Simulation summary

* SnGeO4 (space group Cmmm): r2SCAN shear modulus of elasticity 118 GPa, elastic modulus 302 GPa
* monoclinic MnNa2O3 (space group C2/m): r2SCAN mass density 4.02 g/cm³, E_hull (compound itself excluded from the hull) -72 meV atom⁻¹, E_coh per atom 4.31 eV atom⁻¹
* orthorhombic NiSc3C4 (space group Immm), (114)-oriented surface, NM calculation: r2SCAN surface energy 1.97 J/m2
* monoclinic VCaSiO5 (space group P2_1/c): r2SCAN+U volume per atom 11.3 A^3/atom
* cubic AlNbHf2 (space group Fm-3m), double counting: fixed, bands: pbesol, kelvin: 600: PBEsol+DMFT at 600 K with a fixed double counting, paramagnetic calculated paramagnetic-phase band gap from dynamical mean-field theory 0.0 eV, DMFT quasiparticle mass enhancement m*/m_b 1.08, electronic specific heat coefficient γ per formula unit from dynamical mean-field theory 9.7 mJ/(mol K²), maximum single-axis long-lived local moment of the paramagnetic phase from DMFT 0.23 μ_B, maximum root-mean-square z component of the instantaneous local moment in DMFT 1.67 μ_B
* orthorhombic Sc2RbF7 (space group Cmmm): r2SCAN+rVV10 shear modulus of elasticity 44 GPa, elastic modulus 113 GPa
* tetragonal Fe2SrSi2 (space group I4/mmm): r2SCAN magnetization M 0.00 Bohr magnetons per atom
* MgAlO(PO4) (space group P21/c): r2SCAN+rVV10 total (electronic + ionic) dielectric constant 5.2
* orthorhombic Au4Sb2O5 (space group Pnna): r2SCAN magnetization M 0.00 Bohr magnetons per atom
* orthorhombic Ca7Ge3N2 (space group Cmmm), (100)-oriented surface: r2SCAN vacuum work function 2.49 eV
* SbPO2F6 (space group P-1): derived from diffusion Monte Carlo on cohesion (with LDA's fixed nodes) and from the RPA on formation and cohesion (on r2SCAN's orbitals) cohesive energy missed by the RPA 0.28 eV atom⁻¹
* Ca3ZnO (space group Pm-3m): r2SCAN shear modulus of elasticity 31 GPa, elastic modulus 77 GPa
* hexagonal Sn11GaMn12Zr2 (space group P-6m2), (10-10)-oriented surface: r2SCAN surface energy 1.00 J/m2
* monoclinic GaLaTe2 (space group P2_1/m): HSE06 calculated VBM–CBM gap 1.52 eV
* rhombohedral Ga4Co5Fe (space group R-3m): r2SCAN volume per atom 11.6 A^3/atom
* trigonal AlZnSbTe (space group P3m1): HSE06 calculated smallest direct band-gap energy E_g,dir 1.51 eV, calculated fundamental gap including spin–orbit effects 1.30 eV